Computed values

According to r2SCAN, an O atom (bonded to 1 In, 1 Ga and 1 Zn; 3.97 Å from the defect) at interstitial H (charge -1; as a hydroxyl; nearest metals Zn at 2.6 Å, In at 2.7 Å, In at 2.7 Å, In at 2.7 Å and In at 2.9 Å) in amorphous phase of InGaZnO₄ (270 K/ps quench) (remark: such values missed their lab check; a learned potential made the glass; it may ionize in a larger cell; metals trap two of the electrons, and in HSE06 such forms are almost never as stable as charge +1) has a ¹⁷O C_Q of -4.98 MHz and an EFG asymmetry parameter η of 0.80.